First-principles data

TaNbO5 (P2/m, #10), under biaxial strain of -0.5% in the (010) plane by PBEsol → hole mass (harmonic mean over directions) 1.751 m_e, energy relative to the unstrained cell 1.094 meV/atom, mean in-plane stress, positive in tension -2.478 GPa
Al2InN3 (P-3m1) by PBEsol+D3 (remark: doubtful) → hole mass (harmonic mean over directions) 0.776 m_e